Calculations on the aqueous cleavage of the Sn-O bond of Sn(OH)3-OIn(OH)2(H2O) (a cluster model of an oxide of In, Ga, Zn or Sn, such as IGZO or ITO) by F⁻ (1 M etchant, 3 more waters treated explicitly, bond from the metal to the incoming group forms first) with ωB97M-V/SMD//B3LYP-D4 (remark: this method missed its lab check; the change with temperature is unreliable; the metal has fewer neighbors than in many solids, so may react far more easily than its film; the metal may hold too few waters; ωB97M-V's barriers on metals are below measured ones; forms with a further bridge, which can be much lower, were left out) yield a Gibbs free energy barrier at 80 °C (largest rise from the reactants or any preceding minimum) of 41.3 kJ mol⁻¹ and a log₁₀(k_TST/s⁻¹) per bond (80 °C, [etchant] = 1 M) of 6.8.
Calculations on a C atom (bonded to H, O and 2 C; one of 3 alike) of gaseous triisopropoxyborane (B(OiPr)3) (free molecule) with r²SCAN on r²SCAN+rVV10 geometries yield a Bader atomic charge q(C) in the electronic ground state of 0.52 e and a C Bader charge (core-hole state, incl. hole charge) of -0.60 e.
With DD-r²SCAN, we obtain for Cu on Ga's site in zinc-blende GaP [F-43m] (in its lowest form at each charge) (remark: not checked against measurements) a relaxation volume in charge state -1 with the Fermi level at the valence band maximum of -5.2 Å3, an Ω_rel for q = -1 with E_F at the conduction-band minimum of -2.3 Å3, a minimum dE_f/dε over defect orientations for biaxial tensile strain in the (001) plane, q = -1, E_F at the VBM of -31 meV/%, a biaxial strain coefficient of the defect formation energy ((001) plane, tensile positive), highest value over all orientations, charge state -1, Fermi energy at the valence-band edge of 66 meV/%, a strain sensitivity of the defect formation energy under [110] uniaxial tensile stress, signed minimum over orientations (q = -1, Fermi level at VBM) of -15 meV/% and a max ∂E_form/∂ε for [110] uniaxial stress, tension positive, maximum taken over orientations, charge state q = -1, ε_F = VBM of 32 meV/%.
Calculations on a slab model of the orthorhombic Pca21 Hf0.5Zr0.5O2 (111) surface (free-standing, 2 cation layers) (polar axis along c, alternating Hf and Zr planes, 4 H2O adsorbed per 45 Å² surface cell on each side) with PBEsol on r²SCAN+rVV10 geometries (remark: not checked against measurements) yield a bulk energy of the parent phase with respect to monoclinic P21/c bulk of 55.2 meV per cation.
With rev-vdW-DF2, we obtain for an adlayer of C6H6 on Si-terminated Mo5Si3(110) (1.01 nm² cell) (remark: not checked against measurements) an adsorption energy per adsorbate averaged over the adlayer, 1.0 per square nanometre, negative if bound of -0.50 eV, an adsorption energy per adsorbate averaged over the adlayer, 2.0 per square nanometre, negative if bound of -0.52 eV, an adsorption energy per adsorbate averaged over the adlayer, 3.0 per square nanometre, negative if bound of -0.53 eV and an adsorption energy per adsorbate averaged over the adlayer, 4.0 per square nanometre, negative if bound of -0.52 eV.
Calculations on the Ag impurity in a Σ7 [-111](321) symmetric tilt boundary of FCC Cu (solute coverage of 1.05 nm⁻²) with r²SCAN (remark: this method missed its lab check) yield a segregation energy at the most stable site, relative to the most stable site in bulk Cu (negative = bound) of -0.56 eV.
Calculations on an In atom (bonded to 6 O; 3.65 Å from the defect) at an O vacancy holding two H (charge 0; as two H on metals; the missing O was bonded to 3 In; nearest metals In at 2.0 Å, In at 2.1 Å, In at 2.3 Å, In at 2.8 Å and In at 3.3 Å) in a-InZnO (In:Zn = 5:1) with r²SCAN (remark: such values missed their lab check, which had only other elements; a learned potential made the glass; the sign means little, as η is near 1) yield a C_Q(¹¹⁵In) of -196 MHz and an asymmetry parameter η of the electric field gradient tensor of 0.91.
Calculations on the second intermediate in the aqueous cleavage of the Si-Si bond of Si(SiH3)2(OH)-SiH3 (a cluster model of silicon) by HF (6 further explicit waters, etchant at 1 mol/L, associative path; at this point: with the bond broken and a new group on the center) with ωB97M-V/SMD//B3LYP-D4 yield an intrinsic atomic orbital partial charge on the central silicon atom of 1.09 e, a leaving-silicon IAO charge of -0.17 e and a WBI(Si–F, new bond) of 0.59.
With r²SCAN+rVV10, we obtain for one Au atom on free-standing monolayer 1H-MoTe2 with O in place of one Te of the upper face (where it lands from above) an Au Bader charge of -0.20 e, an Au magnetic moment (Hirshfeld) of 0.43 Bohr magnetons, a spin moment of the whole cell (N↑ − N↓) of 1 Bohr magnetons and a minimum Au–Te separation of 2.76 Å.
Calculations on the reaction SiN(CH3)2* → N(CH3)2* + Si* on Si-terminated tetragonal MoSi2(112) with optB88-vdW//rev-vdW-DF2 (remark: the same calculation in rev-vdW-DF2 missed its lab check; no saddle, as the path falls straight to the products; the top lies below the separated reactants or products) yield a barrier along the proposed path, relative to the adsorbed reactant of -0.09 eV.
With r²SCAN-D4/SMD//B3LYP-D4 with no outer waters, we obtain for the aqueous conversion of [In(C6H5O7)(H2O)3] (octahedral, singlet, ligand bound by 1 alcohol O and 2 carboxyl O, protonated at carboxyl O) to [In(C6H6O7)(OH)(H2O)2] (octahedral, singlet, ligand bound by 1 alcohol O and 2 carboxyl O, protonated at carboxyl O ×2) (balanced by liquid water; ligand, in any protonation state: citrate) (remark: not checked against measurements) a standard free energy change ΔG° at 25 °C of 17.4 kJ mol⁻¹.
With r²SCAN-D4//ωB97X-D3(BJ), we obtain for the gas-phase dissociative electron attachment e⁻ + BH2Ph → BHPh + H⁻ (remark: not checked against measurements) a 0 K thermochemical threshold energy of 3.61 eV.
With rev-vdW-DF2 on r²SCAN+rVV10 geometries, we obtain for the reaction Si-CH3 + H2O → Si-OH + CH4 of one molecule with one Si-CH3 bond in methylated silica glass (SiCOH) with three Si atoms for every two methyl groups (simulation cell Si27C18O45H54) (one typical bond, r = 1.83 Å, θ(Si–C–X) = 108°/111°/113°, nearest neighbors of attacked Si: 3 O and 1 C, of leaving C: 3 H and 1 Si) (remark: barely checked against measurements; the glass is a bond-switching model; probably about 0.2 eV too low, to judge by coupled cluster on molecules) a reaction barrier measured from the free molecule and the empty glass of 1.80 eV and an E_act with respect to the molecule's most favorable state next to the bond of 2.18 eV.
Calculations on N on O's site next to interstitial H in Cu2O [Pn-3m] (charge 0, atom: N with 1 H at 1.05 Å and 4 Cu at 1.84 to 1.92 Å, part of the defect) with PBEsol ΔSCF on r²SCAN geometries (remark: such values missed their lab check) yield a N 1s core-level binding energy shift relative to substitutional N on the O site in charge state -1 of 1.90 eV.
With r²SCAN with semicore states, we obtain for an O atom (bonded to 3 In at 2.01 to 2.59 Å) in underdense amorphous InGaZnO4 of density 5.53 g/cm³ (non-defective cell, melt-quench realization 4) (remark: such values missed their lab check; a learned potential made the glass) a nuclear quadrupole coupling constant C_Q of ¹⁷O of 4.81 MHz.
Calculations on the reaction PbS⁺(g) → Pb(g) + S⁺(g) with ωB97M-V//ωB97X-D3(BJ) (remark: not checked against measurements; an atom's spin-orbit lowering may be too small) yield an energy of dissociation at 0 K of 5.41 eV.